Crystal; Symmetry; Case; Theory; Remark; Isotropic ¹¹B hyperfine coupling constant [MHz]; Axial part b of the boron-11 hyperfine tensor (where A∥ = a + 2b) [MHz]
wurtzite GaN; P63mc; B on Ga's site next to Be on Ga's site, charge 0, spin 1/2, about Cs symmetry, nucleus: B with 4 N at 1.60 to 1.67 Å, part of the defect, 1.6 Å from the atom with the most spin; HSE06; in a test radical the isotropic part was over 25% off the all-electron value; -22.1; 2.68